With HSE06 ΔSCF on r²SCAN+rVV10 geometries, we obtain for a surface Al atom (bonded to 6 O; 2.0 Å below the adsorbate-free surface's top heavy atom) beside reacted HCl (split into Cl (on Al) and H (on O)) on amorphous Al2O3 with 7.2 OH per nm² (coverage 0.90 per nm²) (remark: its lab check passed, but had no case like this; one small patch, and a learned potential made the glass; the surface is metastable, as it has a lower form; other products may be lower) an Al 2p3/2 binding energy shift relative to the substrate peak of 0.83 eV.